First-principles data

| formula | symmetry | method | result |
|---|---|---|---|
| TaNpO$_{4}$ | P2/c | DFT (r2SCAN) | energy above hull 0.0 meV/atom; cohesive energy 7.32 eV/atom; density 10.01 g/cm³; formation energy with spin-orbit coupling -3.330 eV/atom |
| PuTl$_{3}$Cl$_{6}$ | P2$_{1}$/c | r2SCAN+rVV10 | energy above hull 50 meV/atom; cohesive energy 3.58 eV/atom; density 5.68 g/cm³; formation energy with spin-orbit coupling -1.650 eV/atom |
| NH$_{4}$At$_{2}$ | P4$_{2}$/nmc | r2SCAN+rVV10 | site moments (At) 0.06 μB |
| ZnRhNiFe | F$\bar{4}$3m | DFT (r2SCAN) | unscreened plasma energy of free electrons 5.62 eV; lowest plasmon 14.64 eV; sunlight absorbed by an opaque piece 39 %; daylight through a 10 nm film 15 %; mean interband ε2 from 800 to 2500 nm 19 |
| AuNiLa$_{2}$C | P4/mmm | DFT (r2SCAN) | volume 21 Å³/atom |
| VCdKBr$_{6}$ | C2/c | r2SCAN+U+rVV10 shifted to the HSE06 gap | calculated onset above band gap 0.01 eV; onset of direct absorption at 10 per μm 4.66 eV; direct absorption at 589 nm 0.00 per μm; efficiency of an ideal solar cell 0.5 μm thick by direct absorption 6.7 % |
| CsHgAsCl6 | P312 | r2SCAN+rVV10 shifted to the HSE06 gap | refractive index at 589 nm (across c) 1.97; refractive index at 589 nm (along c) 1.94 |
| Na4MgH6 | Cc | hybrid DFT (HSE06) | calculated band gap 4.3 eV |